DFT results

tetragonal Hf₂CoIn [P4/mmm, tetragonal], FM spin arrangement; DFT-r2SCAN; density of electronic states g(E) within roughly 0.4 eV on either side of the Fermi level 0.709 states/eV per atom; spin polarisation in the vicinity of the Fermi level 9.83 %; largest atomic spin magnetic moment 1.237 μ_B